DFT results

Mn4Na3Te6 in #12 by DFT-r2SCAN → net magnetic moment μ 0.00 μB per atom
KLi2NbO4 in #40 by DFT-r2SCAN → enthalpy of formation -2.49 eV/atom
CoF11NaZr2 in #12 by r2SCAN+U → volumetric mass density 3.67 g/cm3, energy above the convex hull of competing phases 6 meV per atom
GeVZr in #129 by DFT-PBE → net magnetic moment μ 0.00 μB per atom